Simulation summary

crystal & space group & case & theory & remark & result & experiment \\
\hline
VTaCSi & R3m & +2.4% biaxial strain in the (0001) plane & PBEsol & - & density of states N(E) averaged over approximately E$_F$ ± 0.2 eV 0.837 states/eV per atom; ⟨v$_F$⟩ 3.590 10⁵ m/s & - \\
Mo4RuCo & R-3m & at 1.5 GPa & PBEsol & - & density of states N(E) averaged over approximately E$_F$ ± 0.2 eV 1.361 states/eV per atom & - \\
Re$_2$S$_3$Te & P3m1 & on the lattice of Nb2S3Te & PBE & - & density of states N(E) averaged over approximately E$_F$ ± 0.2 eV 0.864 states/eV per atom & - \\
ZrWMo$_2$N$_4$ & P2/m & +1% biaxial strain in the (010) plane & PBEsol & - & density of states N(E) averaged over approximately E$_F$ ± 0.2 eV 0.451 states/eV per atom; E(ε) − E(0) 4.359 meV atom⁻¹; average in-plane stress (tensile positive) 6.901 GPa & - \\
Sr2NbPbO6 & P4/mmm & - & PBE+U & - & density of states N(E) averaged over approximately E$_F$ ± 0.2 eV 0.088 states/eV per atom & - \\
ZrTaSe4 & - & sheet, +0.8% biaxial strain in its plane & PBE & - & density of states N(E) averaged over approximately E$_F$ ± 0.2 eV 0.390 states/eV per atom & - \\
B2 RuTi & - & - & PBE & - & density of states N(E) averaged over approximately E$_F$ ± 0.2 eV 0.265 states/eV per atom; ⟨v$_F$⟩ 6.583 10⁵ m/s & - \\
VMoS$_2$Se$_2$ & P-6m2 & on the lattice of WMoS2Se2 & PBE+D3(BJ) & - & density of states N(E) averaged over approximately E$_F$ ± 0.2 eV 0.228 states/eV per atom; near-E$_F$ spin polarization -5.18 %; largest local magnetic moment (spin contribution) 0.808 Bohr magnetons & - \\
Ta$_2$SSe$_3$ & P3m1 & - & vdW-DF-C09 & - & density of states N(E) averaged over approximately E$_F$ ± 0.2 eV 0.788 states/eV per atom & - \\
tetrataenite (NiFe) & - & +3% uniaxial strain along [001], other dimensions held & PBEsol & - & density of states N(E) averaged over approximately E$_F$ ± 0.2 eV 0.641 states/eV per atom; ⟨v$_F$⟩ 4.473 10⁵ m/s; near-E$_F$ spin polarization -36.95 %; largest local magnetic moment (spin contribution) 2.594 Bohr magnetons; E(ε) − E(0) 9.137 meV atom⁻¹; tension-positive uniaxial stress 9.234 GPa & unstrained Fe0.5Ni0.5 (alloy, Fm-3m): ordered moment 2.6 μB (for Fe, neutron diffraction and magnetometry) \\
VMnZn$_6$ & P4/mmm & - & PBEsol & doubtful & density of states N(E) averaged over approximately E$_F$ ± 0.2 eV 0.410 states/eV per atom; near-E$_F$ spin polarization -5.39 %; largest local magnetic moment (spin contribution) 2.436 Bohr magnetons & - \\
face-centered cubic Ru & - & - & PBE & - & density of states N(E) averaged over approximately E$_F$ ± 0.2 eV 1.051 states/eV per atom; ⟨v$_F$⟩ 6.956 10⁵ m/s & - \\
Th3Si2 & P4/mbm & on the lattice of Th3Ge2 & r²SCAN+SOC & - & density of states N(E) averaged over approximately E$_F$ ± 0.2 eV 0.783 states/eV per atom & - \\
Sc$_4$HgPb & P-6m2 & - & PBE & - & density of states N(E) averaged over approximately E$_F$ ± 0.2 eV 1.403 states/eV per atom & - \\
Ti$_2$CSe$_2$ & I4/mmm & at 6 GPa & r²SCAN+D3(BJ) & doubtful & density of states N(E) averaged over approximately E$_F$ ± 0.2 eV 0.280 states/eV per atom & - \\
AuAg$_7$InSn & Pm & -0.8% uniaxial strain along [001] & r²SCAN & - & density of states N(E) averaged over approximately E$_F$ ± 0.2 eV 0.295 states/eV per atom; E(ε) − E(0) 0.282 meV atom⁻¹; tension-positive uniaxial stress -0.488 GPa & - \\
NbO$_2$ & - & 2D slab, +1% biaxial strain in its plane & PBE & - & density of states N(E) averaged over approximately E$_F$ ± 0.2 eV 0.760 states/eV per atom; E(ε) − E(0) 3.861 meV atom⁻¹; average in-plane stress (tensile positive) 2.688 N/m & - \\
TaMoSSe3 & P3m1 & - & r²SCAN+rVV10 & - & density of states N(E) averaged over approximately E$_F$ ± 0.2 eV 0.419 states/eV per atom & - \\
Al$_4$C$_2$Ge & R3m & at 3 GPa & PBE & - & density of states N(E) averaged over approximately E$_F$ ± 0.2 eV 0.272 states/eV per atom & - \\
HfZrNbS$_6$ & P3m1 & -1.2% biaxial strain in the (0001) plane & LDA & - & density of states N(E) averaged over approximately E$_F$ ± 0.2 eV 0.290 states/eV per atom & - \\
TiHfCN & R-3m & +1% uniaxial strain along [11-20] & PBEsol & - & density of states N(E) averaged over approximately E$_F$ ± 0.2 eV 0.317 states/eV per atom; E(ε) − E(0) 1.497 meV atom⁻¹; tension-positive uniaxial stress 4.447 GPa & - \\
TaNbMo & P3m1 & on the lattice of TaWMo & PBE & - & density of states N(E) averaged over approximately E$_F$ ± 0.2 eV 0.914 states/eV per atom; ⟨v$_F$⟩ 4.845 10⁵ m/s & - \\
Y$_2$GaSn$_2$As & Amm2 & -0.8% uniaxial strain along [100] & PBE & - & density of states N(E) averaged over approximately E$_F$ ± 0.2 eV 0.402 states/eV per atom; tension-positive uniaxial stress -0.771 GPa & - \\
TlSrHg$_2$ & Fm-3m & - & LDA & - & density of states N(E) averaged over approximately E$_F$ ± 0.2 eV 0.437 states/eV per atom; ⟨v$_F$⟩ 9.813 10⁵ m/s & - \\